- monoclinic hafnium oxide (space group P21/c), hydrogen at an interstitial site neighboring hydrogen at an interstitial site (H_i–H_i), charge +1, spin 1/2, about C1 symmetry, nucleus: Hf with 7 O at 2.06 to 2.25 Å, 3.2 Å from the atom with the most spin: r2SCAN on HSE06 geometries (remark: hardly checked against measurements for such a metal; this charge is never the stable one; the orbital term is left out, and may be large; the isotropic part lacks core polarization) Hf-177 isotropic HFCC -25.3 MHz, axial hyperfine constant b of hafnium-177 with A∥ = a + 2b 4.70 MHz